Simulation summary

Within DFT (PBEsol), IrSn<sub>4</sub> (space group No. 68) (-1% uniaxial strain along [001]) is found to have a uniaxial stress (tension positive) of -1.360 GPa.
YbNi<sub>2</sub>Ge<sub>2</sub> (space group No. 139) (+3% uniaxial strain along [001]) was studied in DFT (r2SCAN), where its uniaxial stress (tension positive) equals 2.997 GPa.
Within DFT (PBEsol), Sr<sub>2</sub>RuFeO<sub>6</sub> (space group No. 12) (-1% uniaxial strain along [100]) (remark: doubtful) is found to have a uniaxial stress (tension positive) of -1.962 GPa.
AsS2 (space group C2/m) (+1% uniaxial strain along [010]) was studied in rev-vdW-DF2, where its uniaxial stress (tension positive) equals 0.718 GPa.
Lu<sub>3</sub>ScSb<sub>4</sub> (space group No. 221) (+3% uniaxial strain along [111], other dimensions held) was studied in rMS-RPBEl, where its uniaxial stress (tension positive) equals 2.884 GPa.
Ag<sub>2</sub>Cu<sub>4</sub>Pt (space group No. 44) (+3.6% uniaxial strain along [100]) was studied in EAM (force field) (remark: doubtful: it relaxed to a cell whose proportions differ from the given one's by over 8%), where its uniaxial stress (tension positive) equals 1.226 GPa.
Within DFT (r2SCAN), D03-ordered Fe<sub>3</sub>Al (+0.75% uniaxial strain along [110]) (remark: doubtful: the cells may differ in a second way, such as a distortion that only some of them made, so their differences needn't come from the stated change) is found to have a uniaxial stress (tension positive) of -6.283 GPa.
Sn2WMoS8 (space group P3m1) (-1.5% uniaxial strain along [1-100]) was studied in r2SCAN+D3(BJ), where its uniaxial stress (tension positive) equals -2.967 GPa.
Within SevenNet-0 (machine-learned potential), rhombohedral LaFeO<sub>3</sub> (+1% uniaxial strain along [11-20]) is found to have a uniaxial stress (tension positive) of 2.857 GPa.
Within DFT (r2SCAN), Pb3Sn3S4Se2 (space group P3m1) (-3% uniaxial strain along [11-20]) is found to have a uniaxial stress (tension positive) of -1.562 GPa.
PtIn<sub>2</sub>GeO<sub>6</sub> (space group No. 146) (+3.6% uniaxial strain along [0001]) was studied in MACE-MPA-0 (machine-learned potential), where its uniaxial stress (tension positive) equals 4.066 GPa.
Within TPSS, YbPt<sub>5</sub> (space group No. 191) (+2.4% uniaxial strain along [0001]) is found to have a uniaxial stress (tension positive) of 7.379 GPa.
Co<sub>2</sub>Ru<sub>4</sub>Ni<sub>6</sub>Cu<sub>3</sub> (space group No. 12) (-2.25% uniaxial strain along [010], other dimensions held) was studied in hybrid DFT (HSE06) (remark: doubtful), where its uniaxial stress (tension positive) equals -8.204 GPa.
Within DFT (PBEsol), BaAl<sub>4</sub>O<sub>7</sub> (space group No. 15) (+3.6% uniaxial strain along [001], other dimensions held) is found to have a uniaxial stress (tension positive) of 6.628 GPa.